First-principles data

Formula; System; Theory; Remark; Result
amorphous HfO2 with 6.7×10¹⁴ OH/cm²; "reaction O-H* + Hf(MeCp)2Me(OMe) → O-Hf(MeCp)2Me* + MeOH (Hf(MeCp)2Me(OMe) = methoxo(methyl)bis(methylcyclopentadienyl)hafnium) at a full inhibitor layer of bis(dimethylamino)dimethylsilane (bound by SiMe2(NMe2)2 + H* → SiC4H12N* + C2H7N; 1.7 per nm²), less one molecule per cell,, 1.19 nm² cell"; optB88-vdW//r2SCAN+rVV10; "not checked against measurements; one patch of a glass that a learned potential made"; "transition-state energy (relative to the separated reactants) -0.61 eV; activation barrier (from the adsorbed state) 1.10 eV; shift of the transition-state energy by the inhibitor (inhibited less uninhibited surface, each at its best site) 0.16 eV; reaction energy (from the separated reactants to the separated products) -0.39 eV"
amorphous SiO2 with 4.1×10¹⁴ OH/cm²; "reaction Mo(cht)(CO)3 → Mo(cht)(CO)2* + CO (Mo(cht)(CO)3 = tricarbonyl(cycloheptatriene)molybdenum) at a full inhibitor layer of acetic acid (bound by AcOH + OH* → C2H3O2* + H2O; 3.4 per nm²), less one molecule per cell,, 1.45 nm² cell"; optB88-vdW//r2SCAN+rVV10; "not checked against measurements; from a constrained structure, not a true saddle; one patch of a glass that a learned potential made; the slab has a lower form"; "transition-state energy (relative to the separated reactants) 1.20 eV; activation barrier (from the adsorbed state) 2.21 eV; shift of the transition-state energy by the inhibitor (inhibited less uninhibited surface, each at its best site) 0.79 eV"
bare Ru(0001); "reaction MoO2Cl2 → MoOCl2* + O* at a full inhibitor layer of acetic acid (bound by AcOH → C2H3O2* + ½ H2; 7.6 per nm²), less one molecule per cell,, 1.57 nm² cell"; rev-vdW-DF2//r2SCAN+rVV10; "not checked against measurements; an unconfirmed saddle"; "transition-state energy (relative to the separated reactants) 0.17 eV; shift of the transition-state energy by the inhibitor (inhibited less uninhibited surface, each at its best site) 2.69 eV"
amorphous Al2O3 with 7.2 OH per nm²; "reaction O-H* + Hf(NMe2)4 → O-Hf(NMe2)3* + HNMe2 (Hf(NMe2)4 = tetrakis(dimethylamido)hafnium) at a full inhibitor layer of ethanol (bound by EtOH + OH* → C2H5O* + H2O; 5.4 per nm²), less one molecule per cell,, 1.11 nm² cell"; ωB97M-V//r2SCAN+rVV10; "not checked against measurements; from a constrained structure, not a true saddle; one patch of a glass that a learned potential made; the slab has a lower form"; "transition-state energy (relative to the separated reactants) 0.47 eV; activation barrier (from the adsorbed state) 1.47 eV"
clean (110) surface of tungsten; "reaction Hf(OiPr)4 → Hf(OiPr)3* + OiPr* (Hf(OiPr)4 = tetraisopropoxohafnium) at a full inhibitor layer of acetic acid (bound by AcOH → C2H3O2* + ½ H2; 7.4 per nm²), 1.48 nm² cell"; optB88-vdW//r2SCAN+rVV10; "not checked against measurements; from a constrained structure, not a true saddle"; "transition-state energy (relative to the separated reactants) 7.73 eV; activation barrier (from the adsorbed state) 8.89 eV; shift of the transition-state energy by the inhibitor (inhibited less uninhibited surface, each at its best site) 10.78 eV"
ZrO2 with an amorphous structure; reaction Zr-O + H2 → Zr-H + H-O of one molecule with one Zr-O bond, at one 2.12 Å bond picked as typical, with the attacked Zr bonded to 7 O, and the leaving O to 3 Zr at angles of 107° and 108° to the bond; PBE0-D3(BJ) on r2SCAN+rVV10 geometries; "barely checked against measurements; a learned potential made the glass; other bonds change too; probably about 0.2 eV too low, to judge by coupled cluster on molecules; the search is unsure in glasses with a metal; the attacked bond doesn't fully break"; "transition-state energy (relative to the free gas and the empty glass) 2.16 eV; activation barrier (from the molecule's lowest state beside the bond) 1.09 eV"
clean (111) surface of copper; "reaction [C2H5O]* + HfCp(NMe2)3 → NMe2* + [C2H5O]Hf(C5H5)(NMe2)2 (HfCp(NMe2)3 = (cyclopentadienyl)tris(dimethylamido)hafnium) at a full inhibitor layer of ethanol (bound by EtOH → C2H5O* + ½ H2; 4.7 per nm²), less one molecule per cell,, 1.48 nm² cell"; rev-vdW-DF2//r2SCAN+rVV10; "not checked against measurements; from a constrained structure, not a true saddle"; "transition-state energy (relative to the separated reactants) 0.05 eV; activation barrier (from the adsorbed state) 0.75 eV"
amorphous Si3N4 surface with 4.3 NH2 nm⁻² and 4.3 NH nm⁻²; "reaction N-H* + Hf(NMe2)4 → N-Hf(NMe2)3* + HNMe2 (Hf(NMe2)4 = tetrakis(dimethylamido)hafnium) at a full inhibitor layer of hexafluoroacetylacetone (enol) (bound by Hhfac + NH2* → C5HO2F6* + NH3; 1.7 per nm²), less one molecule per cell,, 1.16 nm² cell"; optB88-vdW//r2SCAN+rVV10; "not checked against measurements; its edge-sharing tetrahedra may be unusually reactive; one patch of a glass that a learned potential made; the slab has a lower form"; "transition-state energy (relative to the separated reactants) -0.71 eV; activation barrier (from the adsorbed state) 0.61 eV; shift of the transition-state energy by the inhibitor (inhibited less uninhibited surface, each at its best site) 0.22 eV; reaction energy (from the separated reactants to the adsorbed products) -1.52 eV; reaction energy (from the separated reactants to the separated products) -0.90 eV"
bare Mo(110); "reaction SiH3(NiPr2) → SiH2(NiPr2)* + H* (SiH3(NiPr2) = (diisopropylamino)silane) at a full inhibitor layer of aniline (bound by aniline → C6H6N* + ½ H2; 2.6 per nm²), 1.54 nm² cell"; rev-vdW-DF2//r2SCAN+rVV10; not checked against measurements; "transition-state energy (relative to the separated reactants) 0.81 eV; activation barrier (from the adsorbed state) 1.34 eV"
OH-covered Cu2O(100) (5.6 bridging OH per nm²), a model for native Cu oxide; "reaction O-H* + Ru(tmm)(CO)3 → O-Ru(CO)3(tmm·H)* (Ru(tmm)(CO)3 = tricarbonyl(trimethylenemethane)ruthenium) at a full inhibitor layer of ethanol (bound by EtOH + OH* → C2H5O* + H2O; 5.6 per nm²), less one molecule per cell,, 1.43 nm² cell"; r2SCAN+rVV10; not checked against measurements; "transition-state energy (relative to the separated reactants) 1.25 eV; activation barrier (from the adsorbed state) 1.89 eV; shift of the transition-state energy by the inhibitor (inhibited less uninhibited surface, each at its best site) 1.06 eV; reaction energy (from the separated reactants to the adsorbed products) 0.68 eV"
pristine (100) surface of TiN; "reaction Ru(PhEt)(Et-chd) → Ru(PhEt)* + Et-chd* (Ru(PhEt)(Et-chd) = (1-ethyl-1,4-cyclohexadiene)(ethylbenzene)ruthenium) at a full inhibitor layer of acetic acid (bound by AcOH → C2H3O2* + ½ H2; 5.6 per nm²), less one molecule per cell,, 1.78 nm² cell"; r2SCAN+rVV10; "not checked against measurements; a spectator ligand has slipped on or left its metal; from a constrained structure, not a true saddle"; "transition-state energy (relative to the separated reactants) 2.05 eV; activation barrier (from the adsorbed state) 3.20 eV; shift of the transition-state energy by the inhibitor (inhibited less uninhibited surface, each at its best site) 1.95 eV"
Cl-covered Si(111); reaction SiH2(g) + Cl* → SiH2Cl* (insertion in a surface bond) at a surface Si atom, 1.15 nm² cell; HSE06-D3(BJ)//r2SCAN+rVV10; "not checked against measurements; a structure isn't fully relaxed; other bonds change too; the saddle covers only part of the step; the saddle may be that of another motion"; transition-state energy (relative to the separated reactants) -0.29 eV
Ta3N5 with an amorphous structure; reaction Ta-N + H2O → Ta-OH + H-N of one molecule with one Ta-N bond, lowest found in a search over such bonds; r2SCAN on r2SCAN+rVV10 geometries; "barely checked against measurements; a learned potential made the glass; probably about 0.2 eV too low, to judge by coupled cluster on molecules; the search is unsure in glasses with a metal; the molecule may have easier ways to react; the attacked bond doesn't fully break"; transition-state energy (relative to the free gas and the empty glass) -0.14 eV